Calculated properties

## grain boundary diffusion of P along the Σ5 (210)[001] symmetric tilt grain boundary in fcc Ir
PBEsol results
remark: the same calculation in r2SCAN missed its lab check
ΔE_seg (reference: most stable solute site in bulk Ir, negative = segregation favored): -2.10 eV